r²SCAN predicts that Sr₂LaF₈ (Immm) has a formation energy of -3.90 eV/atom. r²SCAN gives Na₃Cr₂TiS₆ (C2/m) a formation energy of -1.36 eV/atom. r²SCAN gives CaLaAu (P6̄2m) a formation energy of -0.57 eV/atom. r²SCAN gives Mn₄AuC₂As (P6̄m2) a formation energy of -0.07 eV/atom. r²SCAN predicts that Ca₃Pd₆Ga₂ (Im3̄m) has a formation energy of -0.77 eV/atom. r²SCAN predicts that CsNaHfF₆ (P3̄1c) has a formation energy of -3.66 eV/atom. r²SCAN predicts that La4RuPt (C2/c) has a formation energy of -0.58 eV/atom. r2SCAN+rVV10 gives LaRuSb₃ (Pbcm) a formation energy of -0.71 eV/atom. r²SCAN predicts that EuCuOTe (P4/nmm) has a formation energy of -1.74 eV/atom. r²SCAN predicts that InGaF₄ (C2/c) has a formation energy of -2.53 eV/atom. r²SCAN predicts that SrSnWO₆ (P3̄1c) has a formation energy of -2.42 eV/atom. r²SCAN predicts that RhCuIn2 (P4/mmm) has a formation energy of -0.22 eV/atom. r²SCAN predicts that Ca₂Pd₄AlSn₃ (P4̄m2) has a formation energy of -0.72 eV/atom. r2SCAN+rVV10 gives Ag₂SbCl₈ (C2/m) a formation energy of -0.72 eV/atom. r²SCAN gives Tl₂AgAl₃F₁₂ (R3̄m) a formation energy of -3.17 eV/atom. r²SCAN gives LaMg₃Ir₂ (C2/m) a formation energy of -0.46 eV/atom.